{"compound": "clean (100)-oriented TiN surface", "system": "dicarbonyl(methylcyclopentadienyl)(nitrosyl)molybdenum adsorbed on a full inhibitor layer of acetylacetone (enol) (bound by Hacac → C5H7O2* + ½ H2; 3.4 per nm²), less one molecule per cell,, 1.78 nm² surface unit cell", "method": "r2SCAN+rVV10", "remark": "it binds more strongly between the inhibitors", "minimum interatomic distance between Mo of the adsorbed molecule and H of the inhibitor layer [Å]": 3.16, "z(Mo, precursor) − z(top heavy atom, undisturbed layer) [Å]": 2.4, "Bader charge of the adsorbate [e]": -0.13}
{"compound": "clean Mo(110)", "system": "bis(tert-butylimido)bis(dimethylamido)molybdenum adsorbed on a full inhibitor layer of trimethoxy(propyl)silane (bound by Si(nPr)(OMe)3 → SiC5H13O2* + CH2O* + ½ H2; 2.0 per nm²), 1.54 nm² surface unit cell", "method": "r2SCAN+rVV10", "minimum interatomic distance between Mo of the adsorbed molecule and H of the inhibitor layer [Å]": 3.13, "z(Mo, precursor) − z(top heavy atom, undisturbed layer) [Å]": 2.3, "Bader charge of the adsorbate [e]": 0.01}